First-principles data

Within r2SCAN+rVV10, the reaction RuCpEt(CO)2 → C9H9O2Ru* + H* (by C-H scission, with the H going to the surface's N; RuCpEt(CO)2 = dicarbonyl(cyclopentadienyl)(ethyl)ruthenium) on pristine TiN(100) (1.16 nm² cell) is found to have a transition-state Bader charge of the reacting Ti atom of 1.86 e, a transition-state Bader charge of the reacting N atom of -1.74 e, a transition-state Bader charge of the reacting C atom of -0.42 e and a transition-state Bader charge of the reacting H atom of 0.34 e.
The reaction O-[C3H9Si]* + Y(MeCp)3 → O-Y(MeCp)2* + [C3H9Si]MeCp (Y(MeCp)3 = tris(methylcyclopentadienyl)yttrium) at a full inhibitor layer of (dimethylamino)trimethylsilane (bound by SiMe3(NMe2) + H* → SiC3H9* + C2H7N; 2.8 per nm²) on amorphous SiO2 with 4.1 OH per nm² (1.45 nm² cell) was studied in HSE06-D3(BJ)//r2SCAN+rVV10 (remark: not checked against measurements; a spectator ligand has slipped on or left its metal; one patch of a glass that a learned potential made; the slab has a lower form), where its E(adsorbed products) − E(separated reactants) equals 2.44 eV.
Within transition-state theory on rev-vdW-DF2//r2SCAN+rVV10, the reaction [C2H3O2]* + MoO2(acac)2 → acac* + [C2H3O2]MoO2(acac)* (MoO2(acac)2 = bis(acetylacetonato)dioxomolybdenum) at a full inhibitor layer of acetic acid (bound by AcOH → C2H3O2* + ½ H2; 7.4 per nm²), less one molecule per cell, on clean W(110) surface (1.48 nm² cell, gas at 10 Pa) (remark: not checked against measurements; from a constrained structure, not a true saddle; its electronic state is in doubt; the final products' energy is unknown; with estimated vibrations) is found to have a log10 of the site-normalized net reaction rate in s⁻¹ at 150 °C, with competing channels neglected of -77.6, a log10 of the site-normalized net reaction rate in s⁻¹ at 250 °C, with competing channels neglected of -63.9 and a log10 of the site-normalized net reaction rate in s⁻¹ at 350 °C, with competing channels neglected of -54.6.
MoO2Cl2 adsorbed on a full inhibitor layer of aniline (bound by aniline → C6H6N* + H*; 1.7 per nm²) on bare amorphous HfO2 (1.19 nm² cell) was studied in r2SCAN+rVV10 (remark: not checked against measurements; one patch of a glass that a learned potential made), where its energy of molecular adsorption, with negative values meaning bound equals -1.64 eV.
The reaction MoO2Cl2 → MoO2Cl* + Cl* at a full inhibitor layer of butanethiol (bound by BuSH → C4H9S* + ½ H2; 5.7 per nm²) on Ru(0001) with a (2×2) overlayer of 0.25 ML O in hcp hollow sites (1.76 nm² cell, gas at 10 Pa) was studied in transition-state theory on optB88-vdW//r2SCAN+rVV10 (remark: not checked against measurements; from a constrained structure, not a true saddle; the inhibitors move aside, over an unknown barrier; the top may be a constrained point on the way into the layer; with estimated vibrations), where its decadic logarithm of the rate coefficient in s⁻¹ for reaction out of the adsorbed state at 400 °C equals -1.6.
The reaction [C3H3N2]* + Ru(tmm)(CO)3 → [C3H3N2]Ru(tmm)(CO)2* + CO (Ru(tmm)(CO)3 = tricarbonyl(trimethylenemethane)ruthenium) at a full inhibitor layer of imidazole (bound by imidazole → C3H3N2* + ½ H2; 6.1 per nm²), less one molecule per cell, on bare Cu(111) (1.48 nm² cell, gas at 10 Pa) was studied in transition-state theory on rev-vdW-DF2//r2SCAN+rVV10 (remark: not checked against measurements; a higher saddle may lie on the way; a spectator ligand has slipped on or left its metal; an unconfirmed saddle; with estimated vibrations), where its Arrhenius activation energy of the reaction from the adsorbed state at 250 °C equals 2.33 eV, its decadic logarithm of the rate coefficient in s⁻¹ for reaction out of the adsorbed state at 250 °C equals -9.9, its common logarithm of the rate coefficient for the reverse process (per second) at 250 °C equals 2.3 and its log10 γ (γ = reaction probability per collision) at 250 °C equals -24.0.